Computed values

At the PBE, for the best-conducting or the mean polarisation level, Li2PtSn (space group F-43m) (wavelength: 633, thickness: 10) shows a lowest plasmon energy for the most conductive or the average polarisation of 12.46 eV. At the r²SCAN level, C3PdSr2 (space group P3m1) shows an enthalpy of formation of -0.2 eV/atom.